Computed values

crystal, space group, system, theory, remark, total spin magnetic moment of the cell [μ_B], max. atomic spin moment ms [μ_B]
Hf1 S4 Sn1, -, "P_S center (next to 1 Hf and 2 Sn) in a sheet, 6.25% P-doped", TASK, -, 1, 0.387
hexagonal Ge5 Sn1, P6₃mc, "Bi_Ge center (site 4 of 5), 1 in every 40 substituted", OFR2, doubtful, 0.022, 0.001